DFT results

formula & system & theory & remark & result \\
\hline
interfacial Ru in the Cu(111)/N-TiN(111) coincidence interface (N-terminated TiN) & one solute atom per 0.66 nm², matched at 4:3 surface cells, rotated by 30°, TiN strained by -2.4% and -2.4% & DFT (PBEsol) & the same calculation in r2SCAN missed its lab check; an idealized interface, with no sites tried inside the TiN; the two sides sheared, so it depends on the coverage & Rice-Wang change in the work of separation per solute atom (negative if embrittling) (solute on the Cu fracture surface) 0.35 eV \\
P→Ru substitution (P in place of Ru) at the Σ3 (111)[1-10] symmetric tilt GB in CsCl-structure RuAl & one solute atom per 0.62 nm² & RPBE & not checked against measurements; the fracture surfaces are metastable & Rice-Wang change in the work of separation per solute atom (negative if embrittling) (solute at its most stable site on either fracture surface) -1.50 eV \\
Si at the Σ7 (321)[-111] STGB of bcc Mo & one solute atom per 0.93 nm² & r2SCAN meta-GGA & only its sign was checked against measurements & Rice-Wang change in the work of separation per solute atom (negative if embrittling) (solute at its most stable site on either fracture surface) -0.53 eV; change in the work of separation per area (solute at its most stable site on either fracture surface) -0.09 J/m² \\
As substituting for Si at the coincidence interface of C54 TiSi2(001) with Ru(0001) & one solute atom per 0.79 nm², matched at 1:3 surface cells, rotated by 29.9°, Ru strained by 2% and 1.4%, with a the shortest axis and c the longest & RPBE & the same calculation in r2SCAN missed its lab check; an idealized interface, with no sites tried inside the Ru; the conductor would break within itself first & Rice-Wang change in the work of separation per solute atom (negative if embrittling) (solute on the TiSi2 fracture surface) -0.65 eV \\
C at the Σ9 (221)[1-10] symmetric tilt grain boundary in fcc Rh & one solute atom per 0.87 nm² & DFT (PBEsol) & only its sign in r2SCAN was checked against measurements & Rice-Wang change in the work of separation per solute atom (negative if embrittling) (solute at its most stable site on either fracture surface) -0.28 eV \\
H at the coincidence interface of Rh(111) with TiN(001) & one solute atom per 1.00 nm², matched at 16:11 surface cells, rotated by 4.3°, TiN strained by 2.4% and -0.8% & r2SCAN meta-GGA & this method missed its lab check; an idealized interface, with no sites tried inside the TiN; the host has moments that may be an artifact & Rice-Wang change in the work of separation per solute atom (negative if embrittling) (solute on the Rh fracture surface) -0.63 eV; change in the work of separation per area (solute on the Rh fracture surface) -0.10 J/m² \\
N in an interstitial site at the commensurate NiAl(110)/TaN(0001) interface, TaN in the WC-type structure with Ta termination & one solute atom per 1.51 nm², matched at 13:20 surface cells, rotated by 16.1°, TaN strained by 1.5% and -0.6% & r2SCAN meta-GGA & this method missed its lab check; an idealized interface, with no sites tried inside the TaN; the host has moments that may be an artifact; the conductor would break within itself first & Rice-Wang change in the work of separation per solute atom (negative if embrittling) (solute on the TaN fracture surface) -1.54 eV; change in the work of separation per area (solute on the TaN fracture surface) -0.16 J/m² \\
C at the Σ7 (321)[-111] STGB of bcc W & one solute atom per 0.94 nm² & DFT (PBEsol) & only its sign in r2SCAN was checked against measurements & Rice-Wang change in the work of separation per solute atom (negative if embrittling) (solute at its most stable site on either fracture surface) 0.20 eV \\
Sb substituting for Si at the Σ5 (310)[001] symmetric tilt grain boundary in fluorite CoSi2 & one solute atom per 0.89 nm² & r2SCAN meta-GGA & not checked against measurements; the host has moments that may be an artifact; the fracture surfaces are metastable & Rice-Wang change in the work of separation per solute atom (negative if embrittling) (solute at its most stable site on either fracture surface) -2.03 eV; change in the work of separation per area (solute at its most stable site on either fracture surface) -0.36 J/m²; free-surface segregation energy from a substitutional site in bulk CoSi2 (negative if bound) (solute at its most stable site on either fracture surface) -2.78 eV \\
P at the coincidence interface of Mo(110) with Si-terminated 3C-SiC(111) & one solute atom per 0.84 nm², matched at 6:5 surface cells, rotated by 19.5°, SiC strained by 2.3% and 0.2% & RPBE & the same calculation in r2SCAN missed its lab check; an idealized interface, with no sites tried inside the SiC & Rice-Wang change in the work of separation per solute atom (negative if embrittling) (solute on the Mo fracture surface) -1.24 eV \\
interstitial C at the coincidence interface of NiAl(110) with Si-terminated 3C-SiC(111) & one solute atom per 1.16 nm², matched at 10:14 surface cells, rotated by 10.9°, SiC strained by 1.4% and -0.6% & RPBE & the same calculation in r2SCAN missed its lab check; an idealized interface, with no sites tried inside the SiC & Rice-Wang change in the work of separation per solute atom (negative if embrittling) (solute on the NiAl fracture surface) 0.17 eV \\
O at an interstitial site of the Σ5 (310)[001] symmetrical tilt boundary in CsCl-structured NiAl & one solute atom per 0.78 nm² & RPBE & not checked against measurements & Rice-Wang change in the work of separation per solute atom (negative if embrittling) (solute left where the cleavage finds it) -0.03 eV \\
Ru-site P at the commensurate RuAl(110)/TaN(0001) heterointerface, with TaN in the WC structure type and Ta-terminated & one solute atom per 1.51 nm², matched at 6:10 surface cells, rotated by 24.7°, TaN strained by 1.6% and -0.5% & DFT (PBEsol) & the same calculation in r2SCAN missed its lab check; an idealized interface, with no sites tried inside the TaN; a lower, rearranged form isn't counted; the conductor would break within itself first & Rice-Wang change in the work of separation per solute atom (negative if embrittling) (solute on the TaN fracture surface) -1.85 eV \\
nickel at the coincidence-lattice interface of molybdenum (110) with the titanium-terminated (111) face of TiN & one solute atom per 0.98 nm², matched at 14:13 surface cells, rotated by 0.8°, TiN strained by 0.2% and -2.7% & RPBE & the same calculation in r2SCAN missed its lab check; an idealized interface, with no sites tried inside the TiN & Rice-Wang change in the work of separation per solute atom (negative if embrittling) (solute on the Mo fracture surface) -0.40 eV \\
fcc Cu Σ3(112)[1-10] symmetrical tilt grain boundary with Mn solute & one solute atom per 0.63 nm² & r2SCAN meta-GGA & only its sign was checked against measurements & Rice-Wang change in the work of separation per solute atom (negative if embrittling) (solute at its most stable site on either fracture surface) 0.02 eV; change in the work of separation per area (solute at its most stable site on either fracture surface) 0.01 J/m² \\
interstitial F at the Σ3 (112)[1-10] symmetric tilt grain boundary in RhAl with the CsCl structure & one solute atom per 0.87 nm² & DFT (PBEsol) & not checked against measurements & Rice-Wang change in the work of separation per solute atom (negative if embrittling) (solute at its most stable site on either fracture surface) -3.60 eV \\